First-principles data

r2SCAN run on O vacancy with added H and OH near the interface of Si4O5N2 on Si(001), z = 0.3 Å into amorphous Si4O5N2, with z = 0 at interface 1 (remark: one site in one model; shallow levels aren't counted; a lower structure may be missing; its depth differs with its charge) finished: equilibrium charge state for any Fermi level position in the Si gap = 0.00 e
HISS run on normal near-interfacial Si-Si bond (O added) in SiO2-on-Si(001) model 2, Si side of interface 1, d = 1.9 Å (remark: one site in one model; shallow levels aren't counted) finished: equilibrium charge state for any Fermi level position in the Si gap = 0.00 e
HSE06 run on interstitial H near the interface of HfO2 on Si(001), 0.2 Å into the Si from interface 1, the upper (001) face of Si against HfO2, bonded to 1 O at charge +1, bonded to 2 Hf at charge -1 (remark: one site in one model; shallow levels aren't counted; its depth differs with its charge) finished: equilibrium charge state for any Fermi level position in the Si gap = 1 e
r2SCAN run on a Si dangling bond (backed by three Si) with added SH near the interface of HfSiO4 on Si(001), 0.6 Å into the Si from interface 2, the lower (001) face of Si against HfSiO4 (remark: one site in one model; shallow levels aren't counted; a lower structure may be missing; its depth differs with its charge) finished: equilibrium charge state for any Fermi level position in the Si gap = 0.00 e